DFT results

Ge-I, chromium diffusing interstitially, path: the lowest for long-range travel, charge +1 / r2SCAN (remark: this method missed its lab check) / diffusion barrier at -1.5% volume change under isotropic (hydrostatic) strain 0.427 eV / diffusion barrier at +1.5% volume change under isotropic (hydrostatic) strain 0.353 eV / Em at -2% biaxial (001) in-plane strain, most favourable orientation 0.458 eV / Em at +2% biaxial (001) in-plane strain, most favourable orientation 0.329 eV / migration energy at -1% strain under uniaxial stress along [110], most favorable orientation 0.396 eV / migration energy at +1% strain under uniaxial stress along [110], most favorable orientation 0.366 eV
Pd2CaAs2 [I4/mmm, #139], crystal structure from r2SCAN / r2SCAN + SOC / average carrier speed at the Fermi level 7.07 ×10⁵ m/s
surface-bound SiH2F2 on silicon-terminated TaSi2(10-12) / r2SCAN+rVV10//rev-vdW-DF2 (remark: the same calculation in rev-vdW-DF2 missed its lab check) / E_ads (negative if bound) -0.95 eV / formation energy (gas-phase references: HF, SiH4, H2) -3.56 eV
the aqueous cleavage of the Si-H bond of SiH-H on an edge of a ten-atom cage cut from silicon and capped with H, as on a (100) face (a cluster model of silicon) by water, 3 further explicit waters, in pure water, direct path with no adduct / ωB97M-V/SMD//B3LYP-D4 (remark: this method missed its lab check) / ΔE‡_elec(gas) contribution to ΔG‡ (25 °C) 116.1 kJ/mol / continuum solvation component of the Gibbs free energy barrier at 25 °C -22.0 kJ/mol / ΔZPE term of the free-energy barrier ΔG‡ at 25 °C -7.2 kJ/mol / thermal correction to ΔH‡ at 25 °C (ZPE not included) -1.9 kJ/mol / entropic component of the activation free energy (−TΔS, 25 °C) 49.1 kJ/mol
BaTiO3 crystallized in a perovskite lattice, (001)-oriented film under +3% biaxial strain, Amm2 phase, pseudocubic axes with a ≤ b / r2SCAN+rVV10 (remark: this method missed its lab check; the cell is polar, so this may be a frozen ferroelectric's response; r2SCAN+rVV10 missed a lab check of how strain shifts anatase's soft mode) / soft-mode frequency ωs in the a direction 156 cm^-1 / frequency of the b-polarised soft phonon 156 cm^-1 / wavenumber of the soft transverse optical phonon polarised along c 185 cm^-1 / soft-mode share of the a-axis lattice permittivity 0.25 / relative contribution of the soft mode to the lattice dielectric constant along b 0.25 / c-axis soft-mode contribution normalized to the c-axis ionic dielectric constant 0.93
gaseous Co(O)H, name: hydridooxocobalt / ωB97M-V//ωB97X-D3(BJ) (remark: not checked against measurements; unsure, as CCSD(T) disagrees) / AIE (cation rearranges) 6.38 eV
zinc-blende GaP [F-43m], interstitial C / DD-RSH-CAM (remark: a lower state may be missing; this method missed its lab check on levels) / ZPL (e⁻ capture at q = +1) 1.28 eV / reorganization energy for electron capture by the q = +1 defect 0.21 eV / mean phonon energy of the q → q − 1 electron-capture transition with q = +1 37 meV / lower bound on the Huang–Rhys factor S for electron capture in charge state +1 5.7 / classical NMP barrier (e⁻ capture, initial charge state +1) 1.37 eV / luminescence peak if a centre of charge +1 captures an electron radiatively 1.07 eV
pair of neutral Kr and Tc atoms in vacuum, energetically most favorable electronic state identified / scalar-relativistic r2SCAN / E(HOMO) at a distance of 2.2 Å -3.78 eV / E(HOMO) at a distance of 2.4 Å -3.61 eV / E(HOMO) at a distance of 2.6 Å -3.47 eV / E(HOMO) at a distance of 2.8 Å -3.42 eV / E(HOMO) at a distance of 3 Å -3.42 eV
bare Ru(0001), reaction Ru(tmm)(CO)3 → Ru(tmm)(CO)2* + CO* (Ru(tmm)(CO)3 = tricarbonyl(trimethylenemethane)ruthenium) at a full inhibitor layer of acetylacetone (enol) (bound by Hacac → C5H7O2* + ½ H2; 2.5 per nm²), 1.57 nm² cell / optB88-vdW//r2SCAN+rVV10 (remark: not checked against measurements; the inhibitors move aside, over an unknown barrier; the top may be a constrained point on the way into the layer) / apparent activation energy relative to the separated reactants 0.41 eV / ETS(inhibited) − ETS(uninhibited), each at its best site 3.55 eV
diamond cubic Si [Fd-3m], interstitial Li, charge +1, no free-carrier scattering, 1e20 defects/cm³ / HSE06 (partly with r2SCAN force constants) + T-matrix and Boltzmann transport (remark: the same calculation in r2SCAN missed its lab check on dopants that give free carriers) / LTC at room temperature with the defect modelled as massless and altering only the interatomic force constants 148 W/(m K)
NH2/NH-terminated amorphous Si3N4 (4.3 NH2/nm², 4.3 NH/nm²), MoO2Cl2 adsorbed on a full inhibitor layer of 2,2,6,6-tetramethyl-3,5-heptanedione (enol) (bound by Hthd + NH2* → C11H19O2* + NH3; 1.7 per nm²), less one molecule per cell,, 1.16 nm² of surface per supercell / transition-state theory on HSE06-D3(BJ)//r2SCAN+rVV10 (remark: not checked against measurements; one patch of a glass that a learned potential made; the reference layer relaxed to a lower form; the slab has a lower form; with estimated vibrations) / Arrhenius activation energy of molecular desorption at 400 °C 1.35 eV / log10 of the molecular desorption rate constant in s⁻¹ at 250 °C 4.4 / log10 of the molecular desorption rate constant in s⁻¹ at 400 °C 7.3 / log10 of the molecular desorption rate constant in s⁻¹ at 550 °C 9.1
polar orthorhombic (Pca21) Hf0.5Zr0.5O2 with Ga on 12.5% of the cation sites and Nb on 12.5% of the cation sites, stress-free, one quasi-random Hf12Zr12Ga4Nb4O64 cell / r2SCAN (remark: not checked against measurements; the polar phase is strongly distorted) / mean electronic dielectric constant 4.92
gas-phase reaction HfCp2Me2 + HF → HfCp2MeF + CH4 / ωB97M-V//PBE0-D3(BJ) / enthalpy of reaction at 298 K -212.1 kJ/mol / G(products) − G(reactants) at 298 K and 1 bar -212 kJ/mol / G(products) − G(reactants) at 500 K and 1 bar -212 kJ/mol / G(products) − G(reactants) at 700 K and 1 bar -210 kJ/mol
short-circuited capacitor of (001)-oriented monoclinic ZrO2 (space group P21/c) with (110)-oriented molybdenum electrodes, 8 cation planes thick, clamped to the polar phase's lattice, twofold axis a along the polar phase's long axis, bcc Mo strained to fit the film, abrupt single-domain model / RPBE on r2SCAN+rVV10 geometries (remark: not checked against measurements) / electric field across the film thickness (magnitude) 0.2 MV/cm
wurtzite AlN [P63mc, #186], nearest-neighbor S_N–Vac_Al pair, charge -2, atom: S with 3 Al at 2.20 to 2.23 Å, part of the defect / r2SCAN / QTAIM atomic charge of S in the ground state -1.60 e
gas-phase reaction BEtCl2 → BCl2 + Et / ωB97M(2)//PBE0-D3(BJ) (remark: not checked against measurements) / bond dissociation energy at 298 K (as an enthalpy) 436.2 kJ/mol